First-principles data

CuIn (R-3m)
functional: LDA
remark: doubtful: it includes the strain energy of another functional's geometry
energy relative to the P3m1 phase: -47.23 meV atom⁻¹

Hf2BiLiO6 (I-42m)
functional: PBE
calculated minimum direct energy gap: 2.301 eV